Simulation summary

1. wurtzite AlN(0001) film sandwiched between two Pt(111) electrodes under short-circuit boundary conditions, 8 cation planes thick, fcc Pt strained to fit the film, abrupt single-domain model, with 1/3 H added for each outermost cation at its top interface, polarized toward the top interface: LDA on r²SCAN+rVV10 geometries (remark: not checked against measurements; an electrode reconstructed; an electrode reconstructed in the reference capacitor; includes any change in the interface's reconstruction) hydrogenation energy of the interface relative to the stoichiometric one, referenced to H2 at 0 K, uncorrected -0.12 eV per H added